an isolated pair of neutral Tc and Pd atoms (lowest electronic state found, relative to the separate atoms) was studied in scalar-relativistic ωB97M-V (remark: not checked against measurements), where its interaction energy (2.2 Å apart) equals -1.360 eV. a pair of neutral B and La atoms in vacuum (zero of energy at infinitely separated atoms, lowest electronic state obtained) was studied in scalar-relativistic r2SCAN (remark: not checked against measurements), where its interaction energy (0.15 Å apart) equals 9260.9 eV, its interaction energy (0.2 Å apart) equals 5346.4 eV, its interaction energy (0.25 Å apart) equals 3306.8 eV, its interaction energy (0.3 Å apart) equals 2175.0 eV, its interaction energy (0.35 Å apart) equals 1510.6 eV and its interaction energy (0.4 Å apart) equals 1090.8 eV. Within scalar-relativistic CCSD(T), a pair of neutral Fe and Br atoms in vacuum (zero of energy at infinitely separated atoms, lowest electronic state obtained) (remark: not checked against measurements) is found to have an interaction energy (0.4 Å apart) of 2845.2 eV, an interaction energy (0.45 Å apart) of 2003.6 eV, an interaction energy (0.5 Å apart) of 1461.3 eV, an interaction energy (0.6 Å apart) of 827.9 eV, an interaction energy (0.7 Å apart) of 487.0 eV and an interaction energy (0.8 Å apart) of 291.1 eV. Within scalar-relativistic MP2, a pair of neutral F and Ba atoms in vacuum (zero of energy at infinitely separated atoms, lowest electronic state obtained) (remark: not checked against measurements) is found to have an interaction energy (1.1 Å apart) of 43.15 eV, an interaction energy (1.2 Å apart) of 24.80 eV, an interaction energy (1.3 Å apart) of 13.61 eV, an interaction energy (1.4 Å apart) of 6.545 eV, an interaction energy (1.5 Å apart) of 1.927 eV and an interaction energy (1.6 Å apart) of -1.166 eV. Within scalar-relativistic r2SCAN, a pair of neutral Cr and Cs atoms in vacuum (zero of energy at infinitely separated atoms, lowest electronic state obtained) (remark: not checked against measurements) is found to have an interaction energy (1.3 Å apart) of 50.97 eV, an interaction energy (1.4 Å apart) of 34.66 eV, an interaction energy (1.5 Å apart) of 23.71 eV, an interaction energy (1.6 Å apart) of 16.36 eV, an interaction energy (1.8 Å apart) of 7.681 eV and an interaction energy (2 Å apart) of 3.611 eV. a pair of neutral F and Tl atoms in vacuum (zero of energy at infinitely separated atoms, lowest electronic state obtained) was studied in scalar-relativistic CCSD(T) (remark: not checked against measurements; lacks spin-orbit coupling, which matters here), where its interaction energy (1.5 Å apart) equals 2.744 eV, its interaction energy (1.6 Å apart) equals -0.790 eV and its interaction energy (1.8 Å apart) equals -4.162 eV. Within scalar-relativistic PBE0, a pair of neutral Ca and Br atoms in vacuum (zero of energy at infinitely separated atoms, lowest electronic state obtained) (remark: not checked against measurements) is found to have an interaction energy (1.2 Å apart) of 58.39 eV, an interaction energy (1.3 Å apart) of 40.22 eV, an interaction energy (1.4 Å apart) of 27.70 eV, an interaction energy (1.5 Å apart) of 18.43 eV, an interaction energy (1.6 Å apart) of 11.71 eV and an interaction energy (1.8 Å apart) of 3.330 eV. Within scalar-relativistic ωB97M-V, a pair of neutral Na and Mn atoms in vacuum (zero of energy at infinitely separated atoms, lowest electronic state obtained) (remark: not checked against measurements) is found to have an interaction energy (2.8 Å apart) of 0.016 eV. a pair of neutral Cu and Tc atoms in vacuum (zero of energy at infinitely separated atoms, lowest electronic state obtained) was studied in scalar-relativistic ωB97M-V (remark: not checked against measurements), where its interaction energy (0.7 Å apart) equals 562.4 eV, its interaction energy (0.8 Å apart) equals 322.8 eV, its interaction energy (0.9 Å apart) equals 193.8 eV, its interaction energy (1 Å apart) equals 119.3 eV, its interaction energy (1.1 Å apart) equals 74.26 eV and its interaction energy (1.2 Å apart) equals 46.46 eV. Within scalar-relativistic PBE0, the In–In pair (neutral atoms, isolated) (zero of energy at infinitely separated atoms, lowest electronic state obtained) (remark: not checked against measurements) is found to have an interaction energy (0.35 Å apart) of 9057.0 eV, an interaction energy (0.4 Å apart) of 6273.5 eV, an interaction energy (0.45 Å apart) of 4551.6 eV, an interaction energy (0.5 Å apart) of 3394.4 eV, an interaction energy (0.6 Å apart) of 1932.3 eV and an interaction energy (0.7 Å apart) of 1113.6 eV. a pair of neutral Ne and Ni atoms in vacuum (zero of energy at infinitely separated atoms, lowest electronic state obtained) was studied in scalar-relativistic MP2 (remark: not checked against measurements), where its interaction energy (1.6 Å apart) equals 2.334 eV, its interaction energy (1.8 Å apart) equals 1.073 eV, its interaction energy (2.2 Å apart) equals 0.304 eV, its interaction energy (2.4 Å apart) equals 0.178 eV and its interaction energy (2.6 Å apart) equals 0.103 eV. Within scalar-relativistic PBE0, a pair of neutral Cr and Xe atoms in vacuum (zero of energy at infinitely separated atoms, lowest electronic state obtained) (remark: not checked against measurements) is found to have an interaction energy (0.3 Å apart) of 8151.2 eV, an interaction energy (0.35 Å apart) of 5515.5 eV, an interaction energy (0.4 Å apart) of 3885.2 eV, an interaction energy (0.45 Å apart) of 2812.1 eV, an interaction energy (0.5 Å apart) of 2042.6 eV and an interaction energy (0.6 Å apart) of 1108.5 eV. an isolated pair of neutral Zr and Pb atoms (lowest electronic state found, relative to the separate atoms) was studied in scalar-relativistic Hartree-Fock (remark: not checked against measurements; lacks spin-orbit coupling, which matters here), where its interaction energy (1.8 Å apart) equals 14.45 eV, its interaction energy (2 Å apart) equals 6.873 eV, its interaction energy (2.2 Å apart) equals 2.803 eV, its interaction energy (2.4 Å apart) equals 0.535 eV and its interaction energy (2.6 Å apart) equals -0.578 eV. Within scalar-relativistic LDA, a pair of neutral Co and Os atoms in vacuum (zero of energy at infinitely separated atoms, lowest electronic state obtained) (remark: not checked against measurements) is found to have an interaction energy (0.8 Å apart) of 396.2 eV and an interaction energy (0.9 Å apart) of 226.8 eV. a pair of neutral Mn and Ni atoms in vacuum (zero of energy at infinitely separated atoms, lowest electronic state obtained) was studied in scalar-relativistic PBE0 (remark: not checked against measurements), where its interaction energy (0.25 Å apart) equals 7574.9 eV, its interaction energy (0.3 Å apart) equals 4883.1 eV, its interaction energy (0.35 Å apart) equals 3323.3 eV, its interaction energy (0.4 Å apart) equals 2359.0 eV, its interaction energy (0.45 Å apart) equals 1632.6 eV and its interaction energy (0.5 Å apart) equals 1136.5 eV. Within scalar-relativistic r2SCAN, a pair of neutral Ti and Cr atoms in vacuum (zero of energy at infinitely separated atoms, lowest electronic state obtained) (remark: not checked against measurements) is found to have an interaction energy (0.2 Å apart) of 9938.2 eV, an interaction energy (0.25 Å apart) of 6172.8 eV, an interaction energy (0.3 Å apart) of 3973.8 eV, an interaction energy (0.35 Å apart) of 2656.2 eV, an interaction energy (0.4 Å apart) of 1850.4 eV and an interaction energy (0.45 Å apart) of 1340.7 eV. a pair of neutral Co and Au atoms in vacuum (zero of energy at infinitely separated atoms, lowest electronic state obtained) was studied in scalar-relativistic MP2 (remark: not checked against measurements), where its interaction energy (1.4 Å apart) equals 25.74 eV and its interaction energy (2.2 Å apart) equals -2.205 eV. Within scalar-relativistic LDA, an isolated pair of neutral Sc and Ag atoms (lowest electronic state found, relative to the separate atoms) (remark: not checked against measurements) is found to have an interaction energy (0.25 Å apart) of 10149.7 eV, an interaction energy (0.3 Å apart) of 6707.5 eV, an interaction energy (0.35 Å apart) of 4502.7 eV, an interaction energy (0.4 Å apart) of 3150.0 eV, an interaction energy (0.45 Å apart) of 2273.3 eV and an interaction energy (0.5 Å apart) of 1683.0 eV. a pair of neutral Ne and Ru atoms in vacuum (zero of energy at infinitely separated atoms, lowest electronic state obtained) was studied in scalar-relativistic r2SCAN (remark: not checked against measurements), where its interaction energy (1.8 Å apart) equals 2.572 eV, its interaction energy (2 Å apart) equals 1.161 eV, its interaction energy (2.2 Å apart) equals 0.550 eV, its interaction energy (2.4 Å apart) equals 0.269 eV, its interaction energy (2.6 Å apart) equals 0.132 eV and its interaction energy (2.8 Å apart) equals 0.062 eV. Within scalar-relativistic MP2, a pair of neutral Ni and Ru atoms in vacuum (zero of energy at infinitely separated atoms, lowest electronic state obtained) (remark: not checked against measurements; far from CCSD(T), as second order isn't enough) is found to have an interaction energy (1.4 Å apart) of 10.31 eV, an interaction energy (1.5 Å apart) of 4.052 eV, an interaction energy (1.6 Å apart) of 1.049 eV and an interaction energy (1.8 Å apart) of -3.905 eV. Within scalar-relativistic r2SCAN, an isolated pair of neutral I and Hg atoms (lowest electronic state found, relative to the separate atoms) (remark: not checked against measurements) is found to have an interaction energy (1.5 Å apart) of 42.09 eV, an interaction energy (1.6 Å apart) of 27.70 eV, an interaction energy (1.8 Å apart) of 11.60 eV, an interaction energy (2 Å apart) of 4.295 eV, an interaction energy (2.2 Å apart) of 1.052 eV and an interaction energy (2.4 Å apart) of -0.281 eV. Within scalar-relativistic LDA, an isolated pair of neutral Cd and Hg atoms (lowest electronic state found, relative to the separate atoms) (remark: not checked against measurements) is found to have an interaction energy (0.9 Å apart) of 499.0 eV, an interaction energy (1 Å apart) of 319.3 eV, an interaction energy (1.1 Å apart) of 207.3 eV, an interaction energy (1.2 Å apart) of 136.5 eV, an interaction energy (1.3 Å apart) of 90.68 eV and an interaction energy (1.4 Å apart) of 59.99 eV. a pair of neutral N and Ga atoms in vacuum (zero of energy at infinitely separated atoms, lowest electronic state obtained) was studied in scalar-relativistic MP2 (remark: not checked against measurements), where its interaction energy (0.125 Å apart) equals 10349.7 eV, its interaction energy (0.15 Å apart) equals 7455.1 eV, its interaction energy (0.2 Å apart) equals 4224.8 eV, its interaction energy (0.25 Å apart) equals 2637.5 eV, its interaction energy (0.3 Å apart) equals 1777.1 eV and its interaction energy (0.35 Å apart) equals 1243.3 eV. Within scalar-relativistic Hartree-Fock, a pair of neutral Sc and Cr atoms in vacuum (zero of energy at infinitely separated atoms, lowest electronic state obtained) (remark: not checked against measurements) is found to have an interaction energy (0.2 Å apart) of 9557.3 eV, an interaction energy (0.25 Å apart) of 5963.8 eV, an interaction energy (0.3 Å apart) of 3870.3 eV, an interaction energy (0.35 Å apart) of 2591.4 eV, an interaction energy (0.4 Å apart) of 1802.9 eV and an interaction energy (0.45 Å apart) of 1303.2 eV.